Simulation summary

compound & symmetry & case & functional & remark & result \\
\hline
MoTaCN & R-3m & - & AM05 & - & density of states within about 0.2 eV of the Fermi level 0.391 states/eV per atom \\
V2CSb & P6_3/mmc & +4.5% isotropic strain within the (0001) plane & r2SCAN+D3(BJ)-ATM & - & density of states within about 0.2 eV of the Fermi level 0.859 states/eV per atom; energy relative to the unstrained cell 50.46 meV/atom; mean in-plane stress, positive in tension 12.77 GPa \\
GaTi2C MAX phase & P6_3/mmc & -2.4% uniaxial deformation along [0001] & DFT-LDA & - & density of states within about 0.2 eV of the Fermi level 0.358 states/eV per atom \\
Ga4Ti3 & Immm & -1% uniaxial deformation along [100] & DFT (r2SCAN) & - & density of states within about 0.2 eV of the Fermi level 0.484 states/eV per atom; energy relative to the unstrained cell 0.857 meV/atom; uniaxial stress, positive in tension -1.202 GPa \\
Ni4Mo & I4/m & -2% isotropic strain within the (110) plane & DFT (PBEsol) & - & density of states within about 0.2 eV of the Fermi level 0.967 states/eV per atom; energy relative to the unstrained cell 11.11 meV/atom; mean in-plane stress, positive in tension -8.077 GPa \\
InMn2N & P6_3/mmc & - & hybrid DFT (HSE06) & not the ground state & density of states within about 0.2 eV of the Fermi level 0.297 states/eV per atom; spin polarisation near the Fermi level 34.02 %; largest spin moment on one atom 3.250 μB \\
Ag2F3 & R-3c & initial structure: R-3c & MGGAC & - & density of states within about 0.2 eV of the Fermi level 0.441 states/eV per atom \\
SnNb3C & Cmcm & - & TASK & - & density of states within about 0.2 eV of the Fermi level 0.545 states/eV per atom \\